Calculations on Cs3NaTe4 (space group Immm) (-1.6% uniaxial strain along [001]) with DFT-HSE06 yield a calculated VBM–CBM gap of 1.1 eV.
With DFT-r2SCAN, we obtain for MgCa$_2$GeN (space group P4/mmm) an E$_{form}$ of -0.8 eV per atom.
With DFT-PBEsol, we obtain for VMg$_2$O$_3$ (space group Immm) a reciprocal of the direction-averaged inverse hole effective mass of 1.980 m_e and a max. atomic spin moment m$_s$ of 2.299 μ_B.
With DFT-r2SCAN, we obtain for In$_3$Au$_3$Ni$_3$Pd (space group P3m1) a unit cell dimension a of 4.324 Å, a unit-cell parameter c of 10.66 Å, a ρ of 11.71 g/cm³ and a mean NN distance of 2.584 Å.